DFT results

| compound | symmetry | system | theory | remark | result |
|---|---|---|---|---|---|
| SiI2N(CH3)2(ads) → SiIN(CH3)2(ads) + I(ads) on hexagonal MoSi2(10-11) (Si termination) | - | - | rev-vdW-DF2 | - | Si-I distance in the transition state (breaking bond) 3.07 Å; magnitude of the transition state's imaginary frequency (rigid slab) 48 cm-1; net Bader charge on the adsorbate in the transition state -0.52 e; zero-point correction to the forward barrier -0.01 eV |
| the gas-phase reaction Co(Me-amd)2 → Co(Me-amd) + Me-amd | - | Me-amd: N,N'-dimethylacetamidinate | optB88-vdW//PBE0-D3(BJ) | not checked against measurements; a ground state's spin is unsure | reaction enthalpy at 298 K 348.2 kJ/mol |
| reaction Ru(acac)(CO)2* → Ru(acac)(CO)* + CO* on Ru(10-11) | - | acac: acetylacetonate | harmonic transition-state theory on RPBE//rev-vdW-DF2 | only an estimate, as no saddle converged | log10 of the forward rate constant in s⁻¹ (200 °C) 12.5; log10 of the forward rate constant in s⁻¹ (300 °C) 12.6; log10 of the forward rate constant in s⁻¹ (400 °C) 12.6; log10 of the backward rate constant in s⁻¹ (300 °C, per site at unit coverages) 11.4 |
| decomposition of adsorbed SiH2OC(CF3)(CHC(CF3)(O)) to adsorbed hfac and SiH2 on Rh(111) | - | hfac: hexafluoroacetylacetonate | harmonic transition-state theory on optB88-vdW//rev-vdW-DF2 | the same calculation in rev-vdW-DF2 missed its lab check on barriers; a bond is so stretched that an adsorbate may be little more than its pieces; only an estimate, as no saddle converged; a reactant or product has no intact minimum | log10 of the backward rate constant in s⁻¹ (300 °C, per site at unit coverages) 3.4 |
| gas-phase reaction Al(CH3)F2 → Al(CH3)F + F | - | - | CCSD(T)//PBE0-D3(BJ) | not checked against measurements | reaction enthalpy at 298 K 663.9 kJ/mol |
| hexagonal Co (cobalt metal) | P63/mmc | free-standing 1.06 nm thick (10-10) film, 10 atomic layers, Co termination top and bottom, bulk-truncated d_12 = 0.71 Å | DFT (PBEsol) | - | largest atomic magnetic moment 1.77 μB; lowest atomic magnetic moment (negative if opposed to the largest) 1.58 μB; net sum of the atomic magnetic moments (per 10-atom cell) 16.40 μB |
| Co-doped m-Hf0.5Zr0.5O2 (P21/c), 3.12 cat% Co, with 1.56% compensating O vacancies | - | 0 GPa, Zr16Hf15CoO63 quasirandom supercell, single configuration | r²SCAN+rVV10 | not checked against measurements | energy relative to the polar Pca21 phase -39.3 meV per formula unit |
| am-InGaZnO4 | - | Zn atom (neighbours O at 1.88, 1.89 and 1.94 Å; nearest metal Zn at 2.84 Å; 2.19 Å from the defect) at an O vacancy (charge +2; the missing O was bonded to 2 In and 2 Zn; nearest metals Zn at 2.2 Å, In at 2.4 Å, In at 2.4 Å, Ga at 3.0 Å and Zn at 3.5 Å) | LAK ΔSCF on r²SCAN geometries | not checked against measurements; a learned potential made the glass; includes a lasting rearrangement of the glass; without the cell's charged background, about 0.2 eV higher per unit of positive charge | core-level Zn 2p binding-energy shift (relative to its element's mean in the defect-free film) 0.82 eV |
| IrF2(OH) + F⁻ channel of DEA to gaseous IrF3(OH) | - | - | B2GP-PLYP-D3(BJ)//ωB97X-D3(BJ) | not checked against measurements | thermochemical threshold energy at 0 K 0.34 eV |
| H⁻ formation from gaseous AlH(NiPr2) by electron-induced ion-pair dissociation, leaving Al(NiPr2)⁺ | - | - | PBE0-D3(BJ)//ωB97X-D3(BJ) | not checked against measurements | thermochemical threshold energy at 0 K 8.44 eV |
| gaseous BHI | - | name: hydridoiodoboron | ωB97X-D3(BJ) | - | harmonic wavenumber (mode 1 of 3 in ascending order) 644 cm-1; harmonic wavenumber (mode 2 of 3 in ascending order) 783 cm-1; harmonic wavenumber (mode 3 of 3 in ascending order) 2667 cm-1 |
| gas-phase reaction GeMe3(NHEt) → GeHMe3 + HN=CHMe | - | - | transition-state theory on ωB97M-V//PBE0-D3(BJ) | not checked against measurements | log10 of the high-pressure rate constant in s⁻¹ (200 °C) -21.0; log10 of the high-pressure rate constant in s⁻¹ (300 °C) -15.1; log10 of the high-pressure rate constant in s⁻¹ (400 °C) -10.9 |
| 4-layer stack of BN in Ab Bc Ca Ac stacking | - | stacking listed bottom to top, anions in uppercase | r²SCAN+rVV10 | - | lattice constant (fixed at the lone layer's) 2.498 Å |
| H2PO4⁻-promoted hydrolytic scission of the Si–N bond of the Si3N4 model cluster Si(NH2)2(OH)-NHSiH3 in water | - | 3 additional explicit water molecules, 1 M etchant, associative mechanism | ωB97M-V/SMD//B3LYP-D4 | this method missed its lab check | electronic energy of the sixth intermediate relative to the separated reactants (adduct) -85.8 kJ/mol; electronic energy of the seventh transition state relative to the separated reactants (H transfer) -65.4 kJ/mol; electronic energy of the seventh intermediate relative to the separated reactants (adduct) -92.9 kJ/mol; electronic energy of the eighth transition state relative to the separated reactants (Si-N breaks) -72.6 kJ/mol; electronic energy of the product complex relative to the separated reactants -134.3 kJ/mol |
| hydrogen-terminated Ge(111) surface | - | reaction SiHSiH3(g) + H* → SiH2(SiH3)* (insertion in a surface bond) at a surface Ge atom, 1.25 nm² supercell | r²SCAN+rVV10 | not checked against measurements; no saddle was found | activation barrier (from the start of the path) 0.00 eV |
| the gas-phase ion-pair formation e⁻ + Re(OH)2 → Re(OH)⁺ + OH⁻ + e⁻ | - | - | ωB97M-V//ωB97X-D3(BJ) | not checked against measurements; includes a large, rough spin-orbit shift; a ground state's spin is unsure | thermochemical threshold energy at 0 K 10.80 eV |
| aqueous oxidation of the Si-Si bond of SiH(OSiH3)(SiH3)-SiH3 (a cluster model of silicon's native oxide) by HO2⁻ | - | 3 additional explicit water molecules, 1 M etchant, stepwise oxidation | LC-ωPBE-D3(BJ)/SMD//B3LYP-D4 | this method missed its lab check | Gibbs energy of the reactant complex relative to the separated reactants (25 °C) 21.9 kJ/mol; Gibbs energy of the first transition state relative to the separated reactants (Si-O forms, 25 °C) 34.3 kJ/mol; Gibbs energy of the intermediate relative to the separated reactants (adduct, 25 °C) -0.8 kJ/mol; Gibbs energy of the second transition state relative to the separated reactants (Si-O forms, Si-Si breaks, O-O breaks and H transfer, 25 °C) 35.9 kJ/mol; Gibbs energy of the product complex relative to the separated reactants (25 °C) -521.9 kJ/mol |
| bare Cu(111) | - | surface Cu atom (bonded to 9 Cu, and to Zr of the adsorbate; 0.3 Å below the adsorbate-free surface's top heavy atom) beside intact adsorbed ZrBr4, coverage 1.14 per nm² | RPBE ΔSCF on r²SCAN+rVV10 geometries | its lab check passed, but had no case like this | core-level Cu 2p3/2 binding energy (from the Fermi level, calibrated to one measured line) 933.32 eV; core-level Cu 2p3/2 binding-energy shift (relative to the substrate's own line) 0.51 eV |
| *Mo(CH2CHCH) → *Mo + *CH2CHCH on Mo(110) | - | - | optB88-vdW//rev-vdW-DF2 | this method puts whole depositions too far uphill | reaction energy (each species adsorbed separately) -0.29 eV |
| bare Si0.5Ge0.5(001)-2×1 surface, epitaxially strained to silicon (−2.0%) | - | reaction AsH3(g) → AsH2* + H* (dissociative adsorption) at the two atoms of one dimer (bare Si and bare Si), 2.36 nm² supercell | RPBE//r²SCAN+rVV10 | r2SCAN+rVV10 missed its lab check on barriers; one random arrangement of the alloy | activation barrier (from the adsorbed state) 0.69 eV; transition-state energy (relative to the separated reactants) 0.25 eV; reverse barrier 1.98 eV |
| Si(100)-(2×1), with one F on each dimer atom | - | etch step (*Si)2(*SiF)GeF + HF(g) → (*Si)(*SiF)GeF2 + *SiH (HF breaking the Ge-Si back bond; Ge in place of the reacting Si atom), 1.18 nm² cell | ωB97M-V//r²SCAN+rVV10 | not checked against measurements | adsorption energy before reaction (negative if bound) -0.56 eV; reaction energy (from the separated reactants to the product) 0.04 eV |
| loss of one H atom from adsorbed CH3CHCHC to the Co/Si-terminated CoSi(100) surface, leaving CH2CHCHC* and H* | - | - | rev-vdW-DF2 | this method missed its lab check | activation barrier from the adsorbed reactant 1.01 eV |
| NaTl | P63/mmc | r2SCAN structure | PBEsol + Boltzmann transport with a constant mean free path | the same calculation in r2SCAN missed its lab check; so anisotropic that a polycrystal's value can lie far from the mean | ordinary weak-field Hall coefficient at 295 K (negative if electron-like) (field along a) -57.6 ×10⁻¹⁰ m³/C; ordinary weak-field Hall coefficient at 295 K (negative if electron-like) (field along c) -14.8 ×10⁻¹⁰ m³/C; ordinary weak-field Hall coefficient at 295 K (negative if electron-like) (averaged over directions) -43.3 ×10⁻¹⁰ m³/C |
| dissociative electron ionisation of isolated Al(SiCl3)Cl2 (products: AlCl2, SiCl3⁺, 2 e⁻) | - | - | CCSD(T)//ωB97X-D3(BJ) | not checked against measurements | thermochemical threshold energy at 0 K 10.88 eV |
| orthorhombic AuLu2 | Pnma | structure optimized with r2SCAN, axes chosen so that c > a > b | DFT (r2SCAN) | - | ballistic conductance per area (across the (111) plane) 0.241 ×10¹⁵ S/m² |
| gas-phase dissociation W(CO)4(NCMe)⁺ → W(CO)3(NCMe)⁺ + CO | - | NCMe: acetonitrile | ωB97M-V//ωB97X-D3(BJ) | not checked against measurements; far from the other functionals | dissociation energy at 0 K 1.58 eV |
| α-aluminium oxide | - | substitutional Ir on the Al site, total magnetic moment 3 μB for q = +3 and 2 μB for q = +2 | hybrid DFT (HSE06) | such barriers missed their lab check, and real ones can be far lower | classical capture barrier from the configuration-coordinate curves (hole capture at charge +2) 0.13 eV; Marcus capture barrier (hole capture at charge +2) 0.13 eV |
| bare (110) face of W | - | one impact of a neutral 5 eV F atom, perpendicular incidence, nominal impact point 0.1 Å from the topmost W, incidence axis 0.10 Å from W in the top layer and 1.48 Å from W 2.1 Å below that layer, T_s = 0 K, depth zero at the host's topmost atom and increasing into the bulk | r²SCAN molecular dynamics | the total energy wasn't well conserved; one trajectory, not a mean | kinetic energy of the projectile (at 41.4 fs) 5.57 eV |
| amorphous WO3, OH coverage 4.1 nm⁻² (native WOx model) | - | reaction O-H* + HfCp2Cl2 → O-Hf(C5H5)2Cl* + HCl (HfCp2Cl2 = dichlorobis(cyclopentadienyl)hafnium), surface cell area 1.46 nm² | r²SCAN+rVV10 | a structure isn't fully relaxed; one patch of a glass that a learned potential made | length of the new Hf-O bond in the product 2.07 Å |
| monoclinic zirconium oxide | P21/c | native O interstitial next to a native O interstitial, charge +1, spin 1/2, about C1 symmetry, nucleus: O with 1 O at 1.45 Å and 3 Zr at 2.14 to 2.37 Å, part of the defect, 3.83 Å from the atom with the most spin | hybrid DFT (HSE06) | - | isotropic ¹⁷O hyperfine coupling a 0.63 MHz; axial ¹⁷O hyperfine coupling b (A∥ = a + 2b) -0.16 MHz; quadrupole coupling eQVzz/h of ¹⁷O -17.4 MHz; field-gradient asymmetry η 0.20; net spin on the atom (in its Voronoi cell) -0.001 electrons; net p spin on the atom (in its PAW sphere) -0.001 electrons |
| interstitial H in amorphous In-Zn oxide (In:Zn = 1:2) | - | mean over sites, Fermi level at the conduction band minimum, against ½H2 | DD-PBE0 | a learned potential made the glass; not checked against measurements | formation energy (charge +1) -0.68 eV |
| gas-phase dissociation BH3(NCMe)⁺ → BH2(NCMe) + H⁺ | - | NCMe: acetonitrile | ωB97M-V//ωB97X-D3(BJ) | not checked against measurements | dissociation energy at 0 K 7.88 eV |